Calculated properties

At the DFT (r2SCAN) level, Rb2KAu2Cl (P-3m1) shows a volumetric mass density of 5.55 g cm⁻³, an energy relative to competing phases of 46 meV atom⁻¹ and a cohesive energy (E_coh) of 2.67 eV per atom.
According to PBEsol+DMFT at 600 K, tetragonal manganese iron scandium oxide MnFeScO₄ (P4̄m2) (double counting: following, kelvin: 600) has a magnetic-ion PDOS normalized to the total DOS at the poorer DMFT gap edge (0 when the gap is absent or determined by a wide band) of 5 %.